Calculated properties

InGaZnO4 (amorphous, low density, 5.53 g/cm³), Ga atom (bonded to 4 O; 3.49 Å from the defect) at an O vacancy (charge +2; the missing O was bonded to 3 In; nearest metals In at 2.3 Å, In at 2.4 Å, In at 3.0 Å, Ga at 3.5 Å and In at 3.6 Å) by DFT-r2SCAN (remark: such values missed their lab check; a learned potential made the glass; includes a lasting rearrangement of the glass) -> quadrupole coupling C_Q of ⁷¹Ga -15.3 MHz, field-gradient asymmetry η 0.25